First-principles data

* Hf3ZrO8 [P-1]: GGA-PBE (remark: doubtful) hole conductivity effective mass (directional harmonic mean) 1.285 mₑ
* GeSc<sub>2</sub>Se<sub>2</sub>Te<sub>2</sub> [I-4m2]: LDA E<sub>f</sub> -0.97 eV/atom
* Pb₄SSeTe₂ [C2/m], under uniaxial strain of +1.5% in the [100] direction: LDA average volume per atom 29.4 A^3/atom
* Hf<sub>2</sub>TaTiO<sub>8</sub> [Pmm2]: r²SCAN+rVV10 maximum spin magnetic moment on a single atom 0.885 μ_B
* Cd<sub>6</sub>SeTe<sub>5</sub> [Cm]: GGA-PBEsol E<sub>f</sub> -0.40 eV/atom
* Ba<sub>2</sub>ZrTiO<sub>6</sub> [Fm-3m]: PET-MAD-S 1.6 (machine-learned potential) average volume per atom 13.7 A^3/atom
* MoTi$_{3}$CN$_{3}$ [#38], -3% biaxial strain in the (001) plane, other dimensions held: GFN1-xTB (tight binding) energy difference ΔE with respect to the unstrained lattice 27.53 meV/atom, mean in-plane stress (negative in compression) -17.63 GPa
* MnFePtNi9 [P3m1], -2.4% biaxial strain in the (0001) plane: GGA-PBEsol unit-cell edge length a 4.884 Å, c 6.220 Å, density ρ 10.78 g/cm^3, mean nearest-neighbor separation 2.431 Å, minimum first-shell coordination distance d<sub>min</sub> of Ni 2.419 Å, largest Ni–ligand distance in the first coordination shell 2.552 Å